DFT results

| Formula | Case | Theory | Remark | Result |
|---|---|---|---|---|
| hydroxylated α-Al2O3(0001), with 15.3 bridging OH per nm², after replacing 15.3 OH per nm² by Cl | 1.37 nm² cell | r2SCAN+rVV10 | a rebuilt layer, which a real surface needn't reach; from a provisional projection | mean ICOHP of the intact Al–O back bonds before modification, for surface Al bonded to 2 Cl of the added atoms -4.89 eV; mean ICOHP of the intact Al–O back bonds after modification, for surface Al bonded to 2 added Cl -5.31 eV |
| hydroxylated bixbyite In2O3(111), with 3.4 bridging OH per nm², after replacing 2.3 OH per nm² by Cl | surface unit cell of 1.78 nm² | r2SCAN+rVV10 | from a provisional projection | mean ICOHP of the intact In–O back bonds before modification, for surface In bonded to 1 Cl of the added atoms -3.46 eV; mean ICOHP of the intact In–O back bonds after modification, for surface In bonded to 1 added Cl -3.53 eV |
| Br-substituted m-HfO2(-111), initially bare, with 5.3 O per nm² removed and 2 Br added for each | surface unit cell of 1.31 nm² | r2SCAN+rVV10 | a rebuilt layer, which a real surface needn't reach; from a provisional projection | mean ICOHP in the unmodified structure for the back bonds to O that remain intact when surface Hf binds 4 added Br and is lifted -4.29 eV; average ICOHP(Hf–O) after modification over the back bonds that remain intact for a lifted surface Hf bound to 4 added Br -7.50 eV |
| α-quartz SiO2(0001) with a geminal silanol density of 9.7 nm⁻², after 9.7 nm⁻² of surface OH was swapped for F | surface unit cell of 1.44 nm² | r2SCAN+rVV10 | from a provisional projection | mean ICOHP of the intact Si–O back bonds before modification, for surface Si bonded to 2 F of the added atoms -8.92 eV; mean ICOHP of the intact Si–O back bonds after modification, for surface Si bonded to 2 added F -9.16 eV |
| originally bare (10-10) face of wurtzite-type ZnO after uptake of 3.0 HBr molecules per square nanometer | surface unit cell of 1.34 nm² | r2SCAN+rVV10 | from a provisional projection | mean ICOHP of the intact Zn–O back bonds before modification, for surface Zn bonded to 1 Br of the added atoms -2.41 eV; mean ICOHP of the intact Zn–O back bonds after modification, for surface Zn bonded to 1 added Br -1.96 eV |
| rearranged model of OH-containing a-InGaZnO4 with HF adsorbed at an areal density of 1.7 nm⁻² | surface unit cell of 1.16 nm² | r2SCAN+rVV10 | a rebuilt layer, which a real surface needn't reach; from a provisional projection; one patch of a glass that a learned potential made | mean ICOHP of the intact Ga–O back bonds before modification, for surface Ga bonded to 1 F of the added atoms -6.09 eV; mean ICOHP of the intact Ga–O back bonds after modification, for surface Ga bonded to 1 added F -5.32 eV |
| HCl/hydroxylated m-ZrO2(-111), θ(HCl) = 6.0 nm⁻², bridging OH before adsorption 4.5 nm⁻² | surface unit cell of 1.33 nm² | r2SCAN+rVV10 | a rebuilt layer, which a real surface needn't reach; from a provisional projection | mean ICOHP of the intact Zr–O back bonds before modification, for surface Zr bonded to 1 Cl of the added atoms -3.93 eV; mean ICOHP of the intact Zr–O back bonds after modification, for surface Zr bonded to 1 added Cl -4.02 eV |
| anatase TiO2(001) with 4.7 terminal OH nm⁻², after Cl substitution of 1.6 OH nm⁻² | surface unit cell of 1.28 nm² | r2SCAN+rVV10 | from a provisional projection | mean ICOHP of the intact Ti–O back bonds before modification, for surface Ti bonded to 1 Cl of the added atoms -4.66 eV; mean ICOHP of the intact Ti–O back bonds after modification, for surface Ti bonded to 1 added Cl -4.89 eV |
| initially adsorbate-free β-Ga2O3(010) surface in a rearranged configuration, at an adsorbed HF loading of 15.3/nm² | surface unit cell of 1.37 nm² | r2SCAN+rVV10 | a rebuilt layer, which a real surface needn't reach; from a provisional projection | mean ICOHP in the unmodified structure for the back bonds to O that remain intact when surface Ga binds 4 added F and is lifted -6.25 eV; average ICOHP(Ga–O) after modification over the back bonds that remain intact for a lifted surface Ga bound to 4 added F -5.67 eV |